DFT results

Within rev-vdW-DF2, an adlayer of Cp on Ir(100) (1.19 nm² cell) (remark: not checked against measurements) is found to have an average formation energy per adsorbed species at 0.8 per square nanometre, relative to CH$_{4}$ and H$_{2}$ in the gas phase of 2.88 eV, an average formation energy per adsorbed species at 1.7 per square nanometre, relative to CH$_{4}$ and H$_{2}$ in the gas phase of 2.94 eV, an average formation energy per adsorbed species at 2.5 per square nanometre, relative to CH$_{4}$ and H$_{2}$ in the gas phase of 3.06 eV and an average formation energy per adsorbed species at 3.4 per square nanometre, relative to CH$_{4}$ and H$_{2}$ in the gas phase of 3.12 eV.
Within optB88-vdW//rev-vdW-DF2, an adlayer of atomic N on Al-terminated Ni2Al3(10-11) (1.21 nm² cell) (remark: not checked against measurements; lies above a mixture of thinner and denser layers in rev-vdW-DF2) is found to have an average formation energy per adsorbate with respect to N$_{2}$ gas, 6.6 adsorbates/nm² of -1.72 eV and an average formation energy per adsorbate with respect to N$_{2}$ gas, 8.3 adsorbates/nm² of -1.60 eV.